First-principles data

r2SCAN+rVV10 run on parallel bilayer of Bi2Se3 on InSe with its upper layer shifted 7/12 of the cell's long diagonal from AbbA AbCaB stacking, sites lettered from the bottom, anions in capitals, strained to a common lattice, AbbA BcAbC is at 1/3 (remark: not checked against measurements) finished: energy relative to AbbA BcAbC stacking = 10.47 meV per unit cell, interlayer distance between facing atomic planes = 3.087 Å, electrostatic potential of the top vacuum region relative to the bottom one = -6.7 mV